With r2SCAN, we obtain for a Ga atom (bonded to 5 O; to 4 O without the defect; 3.10 Å from the defect) at an O vacancy with one H 2.9 Å away (charge -1; as H on metal; the missing O was bonded to 3 Ga; the metals nearest to the vacant site are Ga at 1.6 Å, Ga at 1.6 Å, Ga at 2.1 Å, Ga at 3.4 Å and Ga at 3.4 Å) in amorphous Ga-Zn oxide (Ga:Zn = 5:1) (remark: such values missed their lab check; a learned potential made the glass; metals trap two of the electrons) a C_Q (e²qQ/h) of ⁷¹Ga of -13.0 MHz and an electric field gradient asymmetry parameter of 0.89. With HSE06 on r2SCAN geometries, we obtain for a Ga atom (bonded to 6 O at 1.90 to 2.03 Å) in amorphous In-Ga oxide (In:Ga = 2:1) (defect-free, quenched sample 3) (remark: such values missed their lab check; a learned potential made the glass) a C_Q (e²qQ/h) of ⁷¹Ga of -10.8 MHz. With HSE06 on r2SCAN geometries, we obtain for a Ga atom (bonded to 4 O; 3.75 Å from the defect) at an O vacancy holding two H (charge 0; as two H on metals; the missing O was bonded to 3 Ga; nearest metals Ga at 1.8 Å, Ga at 2.1 Å, Ga at 2.2 Å, Zn at 3.4 Å and Ga at 3.5 Å) in amorphous oxide of Ga and Zn in the atomic ratio 2:1 (remark: such values missed their lab check; a learned potential made the glass) a C_Q (e²qQ/h) of ⁷¹Ga of 25.4 MHz. Calculations on a Ga atom (bonded to 5 O; to 4 O without the defect; 3.99 Å from the defect) at interstitial H (charge -1; as H on metal; nearest metals Ga at 1.5 Å, Ga at 2.2 Å, Ga at 2.7 Å, Ga at 2.8 Å and Ga at 2.9 Å) in Ga2O3 (amorphous) with LAK on r2SCAN geometries (remark: such values missed their lab check; a learned potential made the glass; usually not the lowest form at this charge) yield a C_Q (e²qQ/h) of ⁷¹Ga of -12.2 MHz. Calculations on a Ga atom (bonded to 4 O; 2.66 Å from the defect) at interstitial H (charge -1; as a hydroxyl; nearest metals Ga at 2.5 Å, Zn at 2.6 Å, Ga at 2.7 Å, Zn at 2.7 Å and Zn at 2.7 Å) in amorphous oxide of Ga and Zn in the atomic ratio 1:2 with r2SCAN (remark: such values missed their lab check; a learned potential made the glass; metals trap two of the electrons, and in HSE06 such forms are almost never as stable as charge +1; the sign means little, as η is near 1) yield a C_Q (e²qQ/h) of ⁷¹Ga of 13.3 MHz and an electric field gradient asymmetry parameter of 0.95. With r2SCAN, we obtain for a Ga atom (bonded to 4 O; 3.98 Å from the defect) at interstitial H (charge -1; as a hydroxyl; nearest metals Zn at 2.5 Å, In at 2.6 Å, In at 2.7 Å, In at 2.7 Å and In at 2.7 Å) in amorphous InGaZnO4 (cooled at 3 K/ps) (remark: such values missed their lab check; a learned potential made the glass; metals trap two of the electrons, and in HSE06 such forms are almost never as stable as charge +1; includes a lasting rearrangement of the glass) a C_Q (e²qQ/h) of ⁷¹Ga of 8.8 MHz and an electric field gradient asymmetry parameter of 0.65. Calculations on a Ga atom (bonded to 4 O at 1.82 to 1.88 Å) in amorphous oxide of In and Ga in the atomic ratio 1:2 (quenched, defect-free, sample ID 7) with HSE06 on r2SCAN geometries (remark: such values missed their lab check; a learned potential made the glass) yield a C_Q (e²qQ/h) of ⁷¹Ga of -20.3 MHz. Calculations on a Ga atom (with a share of the trapped electrons; neighbours O at 1.87, 1.89 and 1.89 Å; nearest metal Zn at 2.41 Å; 1.49 Å from the defect) at an O vacancy with one H 2.3 Å away (charge -1; as H on metal; the missing O was bonded to 1 Ga and 3 Zn; the metals nearest to the vacant site are Zn at 1.3 Å, Ga at 1.5 Å, Zn at 2.0 Å, Zn at 2.4 Å and Zn at 3.5 Å) in amorphous oxide of Ga and Zn in the atomic ratio 1:5 with LAK on r2SCAN geometries (remark: such values missed their lab check; a learned potential made the glass; metals trap two of the electrons, and in HSE06 such forms are almost never as stable as charge +1) yield a C_Q (e²qQ/h) of ⁷¹Ga of -17.9 MHz and an electric field gradient asymmetry parameter of 0.46. Calculations on a Ga atom (bonded to 4 O at 1.84 to 1.91 Å) in amorphous In-Ga-Zn-O (In:Ga:Zn = 1:2:1) (quenched, defect-free, sample ID 5) with HSE06 on r2SCAN geometries (remark: such values missed their lab check; a learned potential made the glass) yield a C_Q (e²qQ/h) of ⁷¹Ga of 24.8 MHz. With r2SCAN, we obtain for a Ga atom (bonded to 4 O; to 5 O without the defect; 3.86 Å from the defect) at an O vacancy holding two H (charge 0; as two H on metals; the missing O was bonded to 2 In and 1 Ga; nearest metals In at 1.8 Å, Ga at 2.0 Å, In at 2.9 Å, Zn at 3.1 Å and In at 3.3 Å) in amorphous In-Ga-Zn-O (In:Ga:Zn = 3:1:1) (remark: such values missed their lab check; a learned potential made the glass; includes a lasting rearrangement of the glass) a C_Q (e²qQ/h) of ⁷¹Ga of -28.2 MHz and an electric field gradient asymmetry parameter of 0.50. With r2SCAN, we obtain for a Ga atom (bonded to 4 O; 3.58 Å from the defect) at an O vacancy holding one H (charge -1; as H on metal; the missing O was bonded to 1 In, 1 Ga and 1 Zn; nearest metals Ga at 1.5 Å, In at 1.9 Å, Zn at 2.4 Å, Ga at 3.4 Å and Ga at 3.6 Å) in amorphous In-Ga-Zn-O (In:Ga:Zn = 2:1:1) (remark: such values missed their lab check; a learned potential made the glass; it may ionize in a larger cell; metals trap two of the electrons, and in HSE06 such forms are almost never as stable as charge +1; the sign means little, as η is near 1) a C_Q (e²qQ/h) of ⁷¹Ga of -8.8 MHz and an electric field gradient asymmetry parameter of 0.93. Calculations on a Ga atom (bonded to 4 O at 1.83 to 1.86 Å) in amorphous oxide of Ga and Zn in the atomic ratio 1:1 (quenched, defect-free, sample ID 8) with HSE06 on r2SCAN geometries (remark: such values missed their lab check; a learned potential made the glass) yield a C_Q (e²qQ/h) of ⁷¹Ga of 6.0 MHz. Calculations on a Ga atom (bonded to 4 O; to 5 O without the defect; 2.24 Å from the defect) at an O vacancy (charge +2; the missing O was bonded to 1 Ga and 3 Zn; nearest metals Zn at 2.2 Å, Ga at 2.2 Å, Zn at 2.2 Å, Zn at 2.6 Å and Ga at 3.2 Å) in amorphous In-Ga-Zn oxide (In:Ga:Zn = 2:1:3) with HSE06 on r2SCAN geometries (remark: such values missed their lab check; a learned potential made the glass; includes a lasting rearrangement of the glass) yield a C_Q (e²qQ/h) of ⁷¹Ga of 9.4 MHz. With HSE06 on r2SCAN geometries, we obtain for a Ga atom (bonded to 5 O at 1.83 to 2.02 Å) in amorphous oxide of In and Ga in the atomic ratio 1:5 (quenched, defect-free, sample ID 3) (remark: such values missed their lab check; a learned potential made the glass) a C_Q (e²qQ/h) of ⁷¹Ga of -15.4 MHz. Calculations on a Ga atom (bonded to 4 O; to 5 O without the defect; 2.20 Å from the defect) at an O vacancy holding one H (charge -1; as H on metal; the missing O was bonded to 1 In, 2 Ga and 1 Zn; nearest metals Ga at 1.8 Å, Ga at 2.2 Å, In at 2.5 Å, Ga at 3.0 Å and Zn at 3.2 Å) in amorphous In-Ga-Zn-O (In:Ga:Zn = 3:2:1) with HSE06 on r2SCAN geometries (remark: such values missed their lab check; a learned potential made the glass; it may ionize in a larger cell; metals trap two of the electrons, and in HSE06 such forms are almost never as stable as charge +1; includes a lasting rearrangement of the glass) yield a C_Q (e²qQ/h) of ⁷¹Ga of 25.6 MHz. Calculations on a Ga atom (bonded to 5 O; 3.33 Å from the defect) at an O vacancy holding two H (charge 0; as two H on metals; the missing O was bonded to 3 Ga and 1 Zn; nearest metals Ga at 1.7 Å, Ga at 2.0 Å, Ga at 2.4 Å, Zn at 2.7 Å and Ga at 3.5 Å) in amorphous In-Ga-Zn oxide (In:Ga:Zn = 1:4:1) with LAK on r2SCAN geometries (remark: such values missed their lab check; a learned potential made the glass) yield a C_Q (e²qQ/h) of ⁷¹Ga of -20.2 MHz. Calculations on a Ga atom (bonded to 5 O at 1.82 to 2.12 Å) in amorphous In-Ga-Zn-O (In:Ga:Zn = 2:3:1) (quenched, defect-free, sample ID 5) with HSE06 on r2SCAN geometries (remark: such values missed their lab check; a learned potential made the glass) yield a C_Q (e²qQ/h) of ⁷¹Ga of -14.8 MHz. Calculations on a Ga atom (bonded to 5 O; 3.61 Å from the defect) at interstitial H (charge +1; as a hydroxyl; nearest metals Ga at 2.5 Å, In at 2.7 Å, In at 2.7 Å, Ga at 2.8 Å and In at 3.1 Å) in amorphous oxide of In and Ga in the atomic ratio 1:1 with LAK on r2SCAN geometries (remark: such values missed their lab check; a learned potential made the glass; the sign means little, as η is near 1) yield a C_Q (e²qQ/h) of ⁷¹Ga of -14.2 MHz. Calculations on a Ga atom (bonded to 4 O; to 5 O without the defect; 3.77 Å from the defect) at two interstitial H from a split H2 (charge 0; as one H on metal and a hydroxyl; the metals nearest to either H are Zn at 1.7 Å, Zn at 2.0 Å, In at 2.5 Å, In at 2.6 Å and In at 2.6 Å) in amorphous In-Ga-Zn-O (In:Ga:Zn = 5:1:3) with r2SCAN (remark: such values missed their lab check; a learned potential made the glass) yield a C_Q (e²qQ/h) of ⁷¹Ga of -22.4 MHz and an electric field gradient asymmetry parameter of 0.70.